Task: estimate the r²SCAN+rVV10 result for Ba5Ti2As6 (space group Pbam, No. 55).
Answer: electron mass (along a) 0.66 m_e, electron mass (along c) 1.0 m_e and electron mass (along b) 11 m_e

Task: estimate the r²SCAN+rVV10 result for Cs2DyLuS4 (space group P-3m1, No. 164).
Answer: electron mass (in the ab plane) 0.45 m_e and electron mass (along c) 0.58 m_e

Task: estimate the DFT-r2SCAN result for Tl3AgF6 (space group C2/m).
Answer: electron mass (along b) 3.2 m_e, electron mass (at 6° from the normal to the bc plane) 4.3 m_e and electron mass (at 6° from c) 9.3 m_e

Q: What does r²SCAN+rVV10 give for Ba3Ca3As2P4 (space group P-62m)?
A: The electron mass (in the ab plane) is 6.6 m_e and the electron mass (along c) is 0.10 m_e.

Q: What does r²SCAN+rVV10 give for C18H20O2 (space group P-1, No. 2)?
A: The electron mass (at 3° from b) is 2.9 m_e and the electron mass (at 6° from the normal to the ab plane) is 18 m_e.

Q: What does r²SCAN+rVV10 give for C20H24Cl2N8Ru (space group I4)?
A: The electron mass (in the ab plane) is 4.3 m_e and the electron mass (along c) is 27 m_e.

Task: estimate the r²SCAN+rVV10 result for PbTe (space group P63/mmc, No. 194).
Answer: electron mass (in the ab plane) 0.97 m_e and electron mass (along c) 1.1 m_e
In experiments on PbTe (cubic, Fm-3m), the electron mass is 0.22 m_e (298 K). In experiments on PbTe (halite, Fm-3m), the electron mass is 0.21 m_e (density-of-states).

Task: estimate the DFT-r2SCAN result for NaGdCr2O8 (space group I-4m2, No. 119).
Answer: electron mass (in the ab plane) 1.2 m_e and electron mass (along c) 1.2 m_e

Q: What does DFT-r2SCAN give for MgCdS2 (space group P3m1)?
A: The electron mass (in the ab plane) is 0.22 m_e and the electron mass (along c) is 0.19 m_e.

Q: What does r²SCAN+rVV10 give for UTe2Br2 (space group P-1, No. 2)?
A: The electron mass (at 9° from c) is 4.0 m_e, the electron mass (at 6° from [1−10]) is 31 m_e and the electron mass (at 3° from [11−1]) is 45 m_e.

Task: estimate the r²SCAN+rVV10 result for BaLaAuS3 (space group Pnma, No. 62).
Answer: electron mass (along b) 0.67 m_e, electron mass (along a) 1.4 m_e and electron mass (along c) 1.7 m_e

Task: estimate the DFT-r2SCAN result for lammerite (Cu3(AsO4)2).
Answer: electron mass (at 13° from a) 10 m_e and electron mass (along b) 14 m_e

Task: estimate the r²SCAN+rVV10 result for Cs2SnOS2 (space group C2/m).
Answer: electron mass (at 14° from a) 0.39 m_e, electron mass (at 14° from the normal to the ab plane) 0.43 m_e and electron mass (along b) 0.70 m_e

Task: estimate the r²SCAN+rVV10 result for GeCl2 (space group C2/c, No. 15).
Answer: electron mass (along a) 0.49 m_e, electron mass (along b) 0.73 m_e and electron mass (normal to the ab plane) 0.93 m_e

Q: What does r²SCAN+U give for ordered TlW1.5Mo0.5O6 (space group C2/m, No. 12)?
A: The electron mass (along a) is 0.69 m_e, the electron mass (along b) is 0.91 m_e and the electron mass (normal to the ab plane) is 2.0 m_e.

Q: What does r²SCAN+U+rVV10 give for PbMnCl6 (space group C2/c, No. 15)?
A: The electron mass (along b) is 1.4 m_e, the electron mass (at 3° from the normal to the ab plane) is 1.9 m_e and the electron mass (at 3° from a) is 4.3 m_e.